TaSiC2 (P3m1) | PET-OMAD-S (machine-learned potential) | ΔHf 0.09 eV atom⁻¹
Ba2Fe3O5 (P2/m) | PBE+U | ΔHf -2.07 eV atom⁻¹
NbSeS (P6̄m2) | PBE+D3(BJ) | ΔHf -1.00 eV atom⁻¹
Pb₂ZrSnO₆ (R3m) | PW91 | ΔHf -2.06 eV atom⁻¹
Sr₂Hg₄CdSn (R3̄m) | PBE | ΔHf -0.40 eV atom⁻¹
Sr₆CN₂S (P4/mmm) | vdW-DF-C09 (remark: doubtful: it includes the strain energy of another functional's geometry) | ΔHf -0.70 eV atom⁻¹
Cs₂WI₆ (Fm3̄m) | r2SCAN | ΔHf -0.99 eV atom⁻¹
InGa₃Al₂N₆ (P3m1) | PET-OMAD-S (machine-learned potential) | ΔHf -0.74 eV atom⁻¹
Ca3LaGe8 (P-4m2) | PW91 (remark: doubtful: it includes the strain energy of another functional's geometry) | ΔHf -0.47 eV atom⁻¹
BaLa₂CoO₅ (P4/mbm) | PBE+U | ΔHf -3.07 eV atom⁻¹
ThZr2O6 (C2/m) | MACE-MPA-0 (machine-learned potential) | ΔHf -3.66 eV atom⁻¹
PtNi4CuAl6 (Pm) | PBE | ΔHf -0.63 eV atom⁻¹
CaMgPt₃O₈ (R3m) | MACE-MPA-0 (machine-learned potential) | ΔHf -1.42 eV atom⁻¹
Mg2Fe2SnSb (Pnma) | PBE | ΔHf 0.02 eV atom⁻¹
CdHgO2 (P3m1) | SevenNet-l3i5 (machine-learned potential) | ΔHf -0.59 eV atom⁻¹
Ti₂IrCo₅ (Amm2) | r2SCAN (remark: doubtful: it includes the strain energy of another functional's geometry) | ΔHf -0.18 eV atom⁻¹
In₃GaNSb₃ (Pmm2) | PET-OMAD-S (machine-learned potential) | ΔHf 0.11 eV atom⁻¹
PtOTe (P3m1) | LDA | ΔHf -0.44 eV atom⁻¹
SnGeSi2O8 (P3) | MACE-MPA-0 (machine-learned potential) | ΔHf -2.28 eV atom⁻¹
MoReSe₄ (P6̄m2) | vdW-DF-cx (remark: doubtful: it includes the strain energy of another functional's geometry) | ΔHf -0.33 eV atom⁻¹
Ge₂ZrHfO₆ (Pmm2) | PBE (remark: doubtful: it includes the strain energy of another functional's geometry) | ΔHf -2.31 eV atom⁻¹
BaCO₃ (Pnma) | PBEsol+D3(BJ) (remark: doubtful: it includes the strain energy of another functional's geometry) | ΔHf -2.29 eV atom⁻¹; vs measured: formation enthalpy -1216.3 kJ/mol (witherite, 298 K)
Zr₂WTiSi₄ (Pm) | RPBE (remark: doubtful: it includes the strain energy of another functional's geometry) | ΔHf -0.57 eV atom⁻¹
Ni4MnCu3 (I4/mmm) | MACE-MPA-0 (machine-learned potential) | ΔHf -0.02 eV atom⁻¹
Sm3Mn2GeSi (Pbcm) | PBE | ΔHf -0.38 eV atom⁻¹
SnGe3I8 (P-6m2) | r²SCAN+rVV10 (remark: doubtful: it includes the strain energy of another functional's geometry) | ΔHf -0.48 eV atom⁻¹
NbTaSi₂ (Cmmm) | PET-MAD-S 1.6 (machine-learned potential) | ΔHf -0.26 eV atom⁻¹
ThSb₂ (P4/nmm) | r2SCAN | ΔHf -0.93 eV atom⁻¹
Cs₂Pd₃Se₄ (Fddd) | PET-OMAD-S (machine-learned potential) | ΔHf -0.74 eV atom⁻¹
AlB2-type WB₂ | PET-OMat-S (machine-learned potential) | ΔHf -0.06 eV atom⁻¹
RuNiCuAl3 (P3m1) | PBE (remark: doubtful: it includes the strain energy of another functional's geometry) | ΔHf -0.50 eV atom⁻¹
BaBiS2Br (I4mm) | PBEsol | ΔHf -1.14 eV atom⁻¹